r2SCAN gives Cu on Zr's site at the coherent twin boundary through the cations on (111) in cubic ZrN (space group Fm-3m, cubic) a Bader charge of Cu (on the site nearest the fault plane) of 0.54 e, a distance from Cu to its nearest atom (on the site nearest the fault plane) of 2.131 Å, a Bader charge of Cu (far from the fault) of 0.62 e, a distance from Cu to its nearest atom (far from the fault) of 2.104 Å and a relaxation volume (far from the fault) of -1.4 Å³.

r2SCAN gives Cu migration by the vacancy mechanism in ZrSi2 (space group Cmcm) (on Si's site, paired with a vacancy of Si, axes c < a < b) a Bader charge of Cu (in the lowest state) of -0.83 e, a magnetic moment of Cu (in the lowest state) of 0 μB, a relaxation volume (in the lowest state) of -4.7 Å³, a shortest Cu-Si distance (in the lowest state) of 2.28 Å and a shortest Cu-Zr distance (in the lowest state) of 2.74 Å.

r2SCAN gives Cu on Si's site in NbSi2 (space group P6222) a Bader charge of Cu of -0.31 e, a magnetic moment of Cu of 0 μB, a relaxation volume of 1.2 Å³, a shortest Cu-Si distance of 2.50 Å and a shortest Cu-Nb distance of 2.67 Å.

r2SCAN on r2SCAN+rVV10 geometries predicts that a surface Cu atom (bonded to 9 Cu, and to N of the adsorbate; 0.2 Å above the adsorbate-free surface's top heavy atom; one of 2 alike) beside intact adsorbed Sb(NMe2)3 on clean Cu(111) (surface concentration Γ = 1.14 nm⁻²) has a Bader charge of Cu (ground state) of 0.20 e and a Bader charge of Cu (with the core hole, counting its charge) of 0.69 e.